{"compound": "OH on GaN(10-10) capped by one F per surface Ga and one H per surface N", "system": "adsorbed as the whole molecule, 1.01 per square nanometre", "method": "ωB97M-V//r²SCAN+rVV10", "remark": "not checked against measurements; a bond of the surface opens", "electronic adsorption energy ΔE_ads, exothermic negative [eV]": -0.49}
{"compound": "N dangling bond (backed by two Si) with added F near the interface of Si3N4 on the polar faces of GaN", "system": "depth 5.4 Å in a-Si3N4 from interface 1 with the Ga face (0001) of GaN", "method": "DFT-r2SCAN", "remark": "one site in one model; the site was built around H, so may be tight; a lower structure may be missing; a nearby site is lower; a lower state of another sort isn't counted; not checked against measurements", "energy required to remove the F atom to a free neutral atom at fixed defect charge 0 [eV]": 1.87}
{"compound": "bare hexagonal La2O3(0001)", "system": "ordered monolayer of the sulfonic acid C18H38O3S (R-SO3H → RSO3* + H*, R = octadecyl, H* on a surface anion), areal density 4.99 nm⁻², 2-molecule supercell", "method": "rev-vdW-DF2", "remark": "this kind of calculation missed its lab check; such changes were mostly too negative; includes a rearrangement of the surface", "vacuum level shift ΔE_vac on coating, excluding band bending [eV]": -0.11}
{"compound": "bare rutile SnO2(110)", "system": "etch step *Sn + *OH + HCl(g) → *Sn-Cl + H2O(g) (HCl turning OH into H2O; once the site has reacted with 1 HCl), 1.29 nm² cell", "method": "r²SCAN+rVV10", "remark": "sensitive to the slab's thickness", "Δμ per cell along the outward normal (final minus initial surface, any gaseous product removed) [e Å]": -0.33}
{"compound": "cubic ordered Mg0.25Zn0.75Se", "space_group": "P-43m", "system": "Ga incorporated on the Zn sublattice, chemically ordered alloy", "method": "DD-RSH-CAM", "remark": "a lower state may be missing; this method missed its lab check", "(+/−) CTL above the VBM [eV]": 3.15, "(+/−) CTL below the CBM [eV]": 0.22}
{"compound": "Si-O bond-breaking step in wet etching of low-k SiCOH (modeled by the Si(CH3)F2-OSiH3 cluster) by HF in water", "system": "3 additional explicit water molecules, 1 M etchant, associative pathway, not the lowest path found", "method": "PBE0-D3(BJ)/SMD//B3LYP-D4", "remark": "this method missed its lab check", "overall free-energy barrier ΔG‡ (25 °C, largest climb from the reactants or any earlier minimum) [kJ/mol]": 56.0}
{"compound": "intermediate of the gas-phase ligand exchange Mo((CH3)3CN)2(N(CH3)2)2 + BH3 → MoH((CH3)3CN)2(N(CH3)2) + BH2N(CH3)2", "system": "singlet state, old and new bonds both present", "method": "PW6B95-D3(BJ)//ωB97X-D3(BJ)", "remark": "not checked against measurements", "298 K enthalpy referenced to the isolated reactants [kJ/mol]": -168.7}
{"compound": "SrTiO3 in the cubic Pm-3m structure with 3.7% of the Ti atoms replaced by Ce (6.2×10²⁰ cm⁻³)", "system": "periodic charge-neutral doping, pristine r2SCAN lattice constants, SOC not included", "method": "DFT-r2SCAN", "remark": "not checked against measurements; forms that distort the whole host were lower", "ΔE_VBM (doped minus undoped, host cores aligned) [eV]": -0.026, "fraction of spectral weight preserved at the valence band edge [%]": 99, "Ce character of the VBM [%]": 0.0, "doping-induced conduction band edge shift (aligned at the host cores) [eV]": 0.026, "Bloch spectral weight of the CB edge [%]": 83, "Ce character of the CBM [%]": 0.1}
{"compound": "c-BN", "system": "Ni incorporated on the B sublattice, charge 0, spin 3/2, about Td symmetry, nucleus: B with 4 N at 1.56 Å, 3.61 Å from the atom with the most spin, mean of 6 alike", "method": "DFT-HSE06", "nuclear quadrupole coupling constant of ¹¹B [MHz]": -0.04, "net spin within the atom's Voronoi cell [electrons]": 0.000}
{"compound": "wurtzite BeO", "system": "F incorporated on the O sublattice adjacent to an interstitial H atom, Cs-symmetric defect, net charge -2", "method": "PBEsol at r²SCAN's lattice", "⟨d(H–Be)⟩ (defect H, 2 neighbors, 104-site cell, 1 k-point) [Å]": 1.418, "shortest F–Be bond length at the defect (104-site supercell, single k-point) [Å]": 1.473}
{"compound": "AlSb", "space_group": "F-43m", "system": "Au on Al's site at the Al core of the 30° Shockley partial, Burgers vector 1/6⟨112⟩, line along ⟨110⟩, glide plane (111), core structure: glide set, with its core atoms paired along the line, one defect per 17.5 Å of line", "method": "HSE06 on r²SCAN geometries", "remark": "the same calculation in r2SCAN missed its lab check in Si", "binding energy to the dislocation (positive = attractive) at a Fermi level 0.28 eV above the VBM [eV]": 1.48, "binding energy to the dislocation (positive = attractive) at a Fermi level 1.35 eV above the VBM [eV]": 0.01}
{"compound": "Cl:MgZnO2 (Pmc2₁) at [Cl] = 6.6×10²⁰ cm⁻³, i.e. 1.56% of the O sites", "system": "ordered alloy, periodic array of neutral dopants, site beside 2 Mg and 2 Zn, at the undoped r2SCAN lattice, site symmetry m, no spin-orbit coupling", "method": "TASK on r²SCAN geometries", "remark": "the same calculation in HSE06 missed its lab check; another form is close in energy, and other methods may prefer it", "EF relative to the VB edge [eV]": 4.433, "increase in the optical gap ΔEg,opt [eV]": 0.660, "electron optical effective mass [m_0]": 0.462, "unscreened Drude plasma energy [eV]": 1.41}